At the PBE+D3(BJ) level, InGaS2 [P63mc] shows an elastic stiffness constant C13 of 11.32 GPa, an elastic stiffness constant C33 of 40.14 GPa and an elastic stiffness constant C44 of 10.02 GPa.
According to DFT-PBEsol, WMoCSi [P3m1] has an elastic stiffness constant C13 of 195.8 GPa, an elastic stiffness constant C33 of 568.8 GPa, an elastic stiffness constant C44 of 225.3 GPa, a ν_H of 0.252, an isotropic aggregate V_P of 6.925 km s⁻¹ and a polycrystalline transverse sound velocity of 3.990 km s⁻¹.
At the DFT-PBE level, Al3P2As [No. 119] shows an elastic stiffness constant C13 of 56.95 GPa, an elastic stiffness constant C33 of 117.6 GPa, an elastic stiffness constant C44 of 57.14 GPa, a ν_H of 0.259, a hardness (Vickers, empirical estimate) of 6.726 GPa and an isotropic aggregate V_P of 7.019 km s⁻¹.
At the DFT-PBEsol level, tungsten phosphide (WP) [No. 187] shows an elastic stiffness constant C13 of 187.0 GPa, an elastic stiffness constant C33 of 549.0 GPa and an elastic stiffness constant C44 of 190.7 GPa.
According to DFT-PBEsol, lead metaantimonate (PbSb2O6) [No. 146] has an elastic stiffness constant C13 of 21.18 GPa, an elastic stiffness constant C33 of 151.4 GPa, an elastic stiffness constant C44 of 31.55 GPa, a ν_H of 0.294, an isotropic aggregate V_P of 3.653 km s⁻¹ and a polycrystalline transverse sound velocity of 1.974 km s⁻¹.
At the DFT-PBEsol level, δ-tungsten mononitride shows an elastic stiffness constant C13 of 283.7 GPa, an elastic stiffness constant C33 of 752.5 GPa and an elastic stiffness constant C44 of 127.5 GPa.
According to DFT (LDA), HfTaSi2 [No. 123] has an elastic stiffness constant C13 of 41.38 GPa, an elastic stiffness constant C33 of 388.8 GPa, an elastic stiffness constant C44 of 28.49 GPa, a ν_H of 0.321, an isotropic aggregate V_P of 4.880 km s⁻¹ and a polycrystalline transverse sound velocity of 2.506 km s⁻¹.
According to revPBE, NiAg [No. 187] has an elastic stiffness constant C13 of 72.06 GPa, an elastic stiffness constant C33 of 208.3 GPa, an elastic stiffness constant C44 of 35.92 GPa, a ν_H of 0.341, an isotropic aggregate V_P of 4.426 km s⁻¹ and a polycrystalline transverse sound velocity of 2.172 km s⁻¹.
At the DFT (LDA) level, InAlSb2 [No. 156] shows an elastic stiffness constant C13 of 26.21 GPa, an elastic stiffness constant C33 of 105.6 GPa, an elastic stiffness constant C44 of 21.18 GPa, a ν_H of 0.280, a hardness (Vickers, empirical estimate) of 3.982 GPa and an isotropic aggregate V_P of 4.084 km s⁻¹.
According to DFT (LDA), wurtzite aluminum antimonide [No. 186] has an elastic stiffness constant C13 of 26.97 GPa, an elastic stiffness constant C33 of 119.0 GPa, an elastic stiffness constant C44 of 25.38 GPa, a ν_H of 0.265, a hardness (Vickers, empirical estimate) of 4.755 GPa and an isotropic aggregate V_P of 4.755 km s⁻¹. As measured, AlSb (F-43m) has a longitudinal speed of sound of 4.91 km/s. As measured, AlSb (sphalerite, F-43m) has a Knoop hardness of 395 kgf/mm² (25 g load). As measured, AlSb (zincblende, F-43m) has a Poisson's ratio of 0.33.
According to DFT-PBEsol, HfTiN2 [No. 123] has an elastic stiffness constant C13 of 110.7 GPa, an elastic stiffness constant C33 of 655.8 GPa, an elastic stiffness constant C44 of 143.6 GPa, a ν_H of 0.238, an isotropic aggregate V_P of 7.283 km s⁻¹ and a polycrystalline transverse sound velocity of 4.268 km s⁻¹.
At the DFT-PBEsol level, ZrTiN2 [No. 123] shows an elastic stiffness constant C13 of 123.0 GPa, an elastic stiffness constant C33 of 601.1 GPa, an elastic stiffness constant C44 of 138.3 GPa, a ν_H of 0.242, an isotropic aggregate V_P of 8.839 km s⁻¹ and a polycrystalline transverse sound velocity of 5.156 km s⁻¹.